Calculated properties

Within r²SCAN+rVV10, Al-doped wurtzite ZnO with Al on 4.17% of cation sites and charge-compensating vacancies on 2.08% of cation sites (stress-free, one quasi-random Zn45Al2O48 cell, single domain) (remark: not checked against measurements) is found to have a C11 of 202 GPa, a C12 of 125 GPa, a C13 of 109 GPa, a C33 of 209 GPa and a C44 of 36 GPa. Within HSE06 band edges on the r²SCAN+rVV10 line-up, a wurtzite Zn₀.₆₇Mg₀.₃₃O(0001) capacitor with B-terminated TiB₂(0001) electrodes under short-circuit boundary conditions (8 cation planes thick, ordered alloy with zigzag chains of the rarer cation, AlB2-type TiB2 strained to fit the film, abrupt single-domain model) (remark: this method missed its lab check; the electrode is strained by up to 7.3%; an electrode reconstructed; carriers spilled into the film in r2SCAN+rVV10, so barriers and fields reflect a pinned band edge, not the interface) is found to have a Φn (P pointing away from the interface) of -0.72 eV, an EC − EF at the interface that the polarisation points towards of 1.66 eV, a Schottky barrier for holes ΦBp (P away from the contact) of 4.14 eV and a hole injection barrier at the electrode to which the polarization points of 1.76 eV. Within rev-vdW-DF2, a 5-layer stack of MoS2 in AbA BcB CaC AbA BcB stacking (sites lettered from the bottom, anions in capitals) (remark: not checked against measurements; this method probably binds layers somewhat too strongly) is found to have an interlayer adhesion energy per interface of 22.66 meV/Å². Within ωB97M-V//r²SCAN+rVV10 with a CCSD(T) cluster correction, the reaction O-H* + O-B(OH)2* → (O)2B(OH)* + H2O (condensation; following O-H* + BCl3 → O-BCl2* + HCl and then O-BCl2* + H2O → O-BCl(OH)* + HCl and then O-BCl(OH)* + H2O → O-B(OH)2* + HCl; the grafted B is bonded to one O of the surface) on amorphous SiO₂ with 4.1 OH groups per square nanometer (1.45 nm² cell) (remark: not checked against measurements; one patch of a glass that a learned potential made) is found to have an activation energy of 0.88 eV and a reverse activation energy from the adsorbed products of 1.00 eV. gaseous GaMe(OiPr) (name: isopropoxo(methyl)gallium) was studied in G0W0@ωB97X-D3(BJ)//ωB97X-D3(BJ) (remark: not checked against measurements), where its binding energy of occupied level 13, counted from the highest, with levels of like energy grouped equals 15.5 eV, its binding energy of occupied level 14, counted from the highest, with levels of like energy grouped equals 15.9 eV, its binding energy of occupied level 15, counted from the highest, with levels of like energy grouped equals 19.1 eV, its binding energy of occupied level 16, counted from the highest, with levels of like energy grouped equals 22.0 eV, its binding energy of occupied level 17, counted from the highest, with levels of like energy grouped equals 22.4 eV and its binding energy of occupied level 18, counted from the highest, with levels of like energy grouped equals 24.2 eV. Within HISS, an O vacancy with added NH near the interface of orthorhombic Hf0.5Zr0.5O2(100) on amorphous SiO2 (0.3 Å into the orthorhombic Hf0.5Zr0.5O2 from interface 1) (remark: one site in one model; a metastable level in HSE06; the same calculation in HSE06 missed its lab check) is found to have an ε(+1/0) above the valence band of orthorhombic-phase Hf₀.₅Zr₀.₅O₂ of 1.59 eV. H loss from SiHCl₃* to form SiCl₃* and H* on the Si-terminated (112) facet of tetragonal-phase WSi₂ already carrying 14.5 Si adatoms per nm² (1.24 nm² cell) was studied in harmonic transition-state theory on optB88-vdW//rev-vdW-DF2 (remark: the same calculation in rev-vdW-DF2 missed its lab check on clean surfaces' barriers; an adsorbed state may be short-lived; the search may have missed a lower arrangement of the layer), where its log10 of the forward rate constant in s⁻¹ at 200 °C equals 7.6, its log10 of the forward rate constant in s⁻¹ at 300 °C equals 8.4 and its log10 of the forward rate constant in s⁻¹ at 400 °C equals 9.0. Within a mean-field microkinetic model on RPBE//rev-vdW-DF2 (worse than guessing on published processes), thermal ALD of TiN on N/Ti-terminated TiN(100) from Ti(CH3)Cl3, then NH3 (doses: 10 Pa for 2 s then 100 Pa for 10 s, with 5 s purges) (remark: this model missed its lab check; the model lacks some of a nitride's states, so a lack of growth may be false; growth from the precursor alone may be false; the model has no sink for the precursor's carbon, so any that stays limits growth; no growth of TiN, with solid C favoured; that may be false, as this functional puts deposition too far uphill) is found to have a net number of N atoms deposited per unit area per cycle at 200 °C of 0.00 atoms/nm², a net number of Ti atoms deposited per unit area per cycle at 200 °C of 0.00 atoms/nm², a net number of N atoms deposited per unit area per cycle at 300 °C of 0.015 atoms/nm² and a net number of Ti atoms deposited per unit area per cycle at 300 °C of 0.015 atoms/nm². A nearest-neighbor Liᵢ–Mn_Ga pair in wurtzite GaN (charge +1, spin 2, about C1 symmetry, nucleus: N with 1 Li at 1.93 Å, 3 Ga at 1.95 to 1.99 Å and 1 Mn at 2.13 Å, 2.13 Å from the atom with the most spin) was studied in HSE06, where its a_iso(¹⁴N) equals 5.19 MHz, its ¹⁴N anisotropic hyperfine constant b (A∥ = a + 2b) equals 0.65 MHz, its ¹⁴N nuclear quadrupole coupling constant equals -0.90 MHz, its nuclear quadrupole coupling asymmetry η equals 0.49, its site spin magnetisation (Voronoi-cell integration) equals 0.060 electrons and its site-projected net spin of s character (PAW sphere) equals 0.007 electrons. Within RPBE on r²SCAN geometries, Ag_Ti in Ti₂AlN (P6₃/mmc) (remark: not checked against measurements) is found to have a defect formation energy of dissolved Ag, chemical potentials fixed by bulk Ag and bulk Ti of 3.13 eV. Within r²SCAN, a Ga atom (bonded to 5 O; 3.28 Å from the defect) at an O vacancy with one H 2.6 Å away (charge -1; as H on metal; the missing O was bonded to 1 Ga and 3 Zn; the metals nearest to the vacant site are Ga at 1.5 Å, Zn at 1.7 Å, Zn at 1.8 Å, Zn at 3.0 Å and Ga at 3.3 Å) in amorphous In-Ga-Zn oxide (In:Ga:Zn = 1:3:2) (remark: not checked against measurements; a learned potential made the glass; metals trap two of the electrons, and in HSE06 such forms are almost never as stable as charge +1; without the cell's charged background, about 0.2 eV higher per unit of positive charge; with the core hole its sign may differ) is found to have a Ga 1s binding energy shift in the initial-state approximation, relative to the Ga mean in the pristine film of -0.17 eV and an initial-state ΔBE(Ga 1s) vs. the same atom without the defect of -0.04 eV. Within RPBE//rev-vdW-DF2, the reaction Al(Me-amd)(CH3)* → Al(CH3)* + Me-amd* on Al/Cu-terminated θ-CuAl2(101) (Me-amd: N,N'-dimethylacetamidinate) is found to have a forward activation barrier from the adsorbed reactant of 0.65 eV. A vanadium substitutional on Y in YAl₃N₄ (Cm) (an ordered alloy) was studied in r²SCAN, where its no. of unpaired e⁻ (charge +2) equals 0.0, its no. of unpaired e⁻ (charge +1) equals 1, its no. of unpaired e⁻ (charge 0) equals 2, its V site-projected magnetic moment inside the PAW augmentation sphere, defect charge +1 equals 0.97 μ_B and its V site-projected magnetic moment inside the PAW augmentation sphere, defect charge 0 equals 1.75 μ_B. Within RPBE on r²SCAN geometries, vacancy-assisted Y migration in TaN (P6̄2m) (on Ta's site, paired with a vacancy of Ta, rich limits set by the pure elements or spontaneous vacancies, ignoring other compounds) (remark: the same calculation in r2SCAN missed its lab check; may not be converged with the cell's size; diffusion in real samples may be far faster) is found to have an activation energy for diffusion including vacancy formation in the tantalum-rich limit of 5.87 eV and an activation energy for diffusion including vacancy formation in the nitrogen-rich limit of 3.91 eV. A nearest-neighbor Cᵢ–As_Si pair in 4H-SiC (4H polytype, charge 0, Cs symmetry, local vibrational mode: the highest of 2, mainly a stretch of C-C) was studied in r²SCAN, where its mode frequency (harmonic) equals 1438 cm⁻¹, its harmonic vibrational wavenumber after ¹²C → ¹³C isotopic substitution of the defect's C equals 1407 cm⁻¹ and its harmonic vibrational frequency with carbon-13 substituted for carbon-12 at a neighboring site 1.40 Å from the defect's carbon atom equals 1415 cm⁻¹. the reaction Ni(acac)2* → Ni(CH3C(O)CC(CH3)O)(acac)* + H* on Al/Ni-terminated NiAl(110) precovered with 4.9 C2H5 per nm² (1.64 nm² cell, acac: acetylacetonate) was studied in harmonic transition-state theory on optB88-vdW//rev-vdW-DF2 (remark: the same calculation in rev-vdW-DF2 missed its lab check on clean surfaces' barriers; may be too fast, as any rise to the separated fragments isn't counted), where its log10 of the forward rate constant in s⁻¹ at 200 °C equals -12.0, its log10 of the forward rate constant in s⁻¹ at 300 °C equals -8.2, its log10 of the forward rate constant in s⁻¹ at 400 °C equals -5.4 and its decadic logarithm of the reactive sticking coefficient at 300 °C in the absence of blocking by the layer equals -17.4. wurtzite AlN with Be on 4.17% of the cation sites and Si on 4.17% of the cation sites (stress-free, one quasi-random Al44Be2Si2N48 cell, lowest unconstrained path found for polarization reversal in 48 formula units) was studied in r²SCAN+rVV10, where its VTS per cation equals 20.81 Å³, its c/a ratio in the transition-state geometry equals 1.616 and its computed Eg (at the transition state) equals 4.18 eV. Within DD-PBE0, the F_O defect in amorphous InGaZnO₄ with a low mass density of 4.75 g cm⁻³ (at an O site originally bonded to Ga at 1.80 Å, Zn at 1.91 Å, Zn at 2.10 Å) (remark: a learned potential made the glass; not checked against measurements; one site in one model) is found to have a Fermi level, counted upwards from the conduction band minimum, at which the ion takes two electrons and parts into a neutral O vacancy and a distant ion (charge +1) of -0.49 eV. Within HSE06 on r²SCAN geometries, an O atom (bonded to 3 In and 1 Ga; 3.12 Å from the defect) at an O vacancy (charge 0; the missing O was bonded to 2 In and 1 Ga; nearest metals Ga at 1.6 Å, In at 2.0 Å, In at 2.6 Å, In at 3.1 Å and In at 3.4 Å) in In-Ga-O in the amorphous phase (In:Ga at. ratio 2:1) (remark: such values missed their lab check; a learned potential made the glass) is found to have a ¹⁷O quadrupolar coupling constant C_Q of 3.01 MHz. Within r²SCAN ΔSCF, Be_In in zincblende InP (charge -1, atom: P with 1 Be at 2.24 Å and 3 In at 2.56 Å, 2.2 Å from the defect) (remark: such values missed their lab check, which had only other elements; one k-point can split like atoms by about 0.3 eV) is found to have a binding-energy shift of the P 2p photoemission peak from its position in the defect-free material of -0.36 eV, an initial-state term of ΔEB(P 2p) (defective minus perfect crystal) of -0.40 eV and a screening contribution to the P 2p binding-energy shift with respect to the pristine crystal of 0.04 eV. The etch step NF3(g) → 3 F (each on 1 Si) + N (on 1 N), with the surface's Si-N parted, and Si-N and Si-N formed (NF3 breaking its N-F bond) on bare (0001) surface of β-Si₃N₄ (1.50 nm² cell) was studied in r²SCAN+rVV10 (remark: the surface is metastable, as it has a lower form), where its computed energy gap Eg of the thin slab with its surface states prior to the reaction equals 2.87 eV and its computed band gap of the thin slab with adsorbed products, including surface states equals 1.70 eV. Within ωB97M-V/SMD//B3LYP-D4, the aqueous cleavage of the Ti-N bond of Ti(NH2)3-NHTi(NH2)3 (a cluster model of a nitrogen-rich nitride of Ti) by HO2⁻ (keeping its O-O bond) (3 further explicit waters, etchant at 1 mol/L, an alternative to the lowest path found, a path on which the metal first binds the new group) (remark: this method missed its lab check; the metal has fewer neighbors than in many solids, so may react far more easily than its film; the metal may hold too few waters; ωB97M-V's barriers on metals are below measured ones; forms with a further bridge, which can be much lower, were left out) is found to have a largest free energy barrier at 25 °C measured from the reactants or any preceding minimum of 45.9 kJ mol⁻¹. An ordered monolayer of the phosphonic acid C8H19O3P (R-PO(OH)2 → RPO3H* + ½ H2, R = octyl) on bare Pt(111) (3.75 molecules per nm², 1 per cell) was studied in optB88-vdW on rev-vdW-DF2 geometries (remark: not checked against measurements; noisy by about 0.05 eV), where its work function of the bare surface equals 6.00 eV. Within optB88-vdW on rev-vdW-DF2 geometries, an ordered monolayer of the carboxylic acid C11H5F17O2 (R-COOH → RCOO* + ½ H2, R = 1H,1H,2H,2H-perfluorodecyl) on (0001) face of bare cobalt (2.72 molecules per nm², 1 per cell) (remark: not checked against measurements; uncertain by about 0.2 μB) is found to have an adsorbate-induced shift in the spin moment of the FM slab of -0.1 μB per molecule.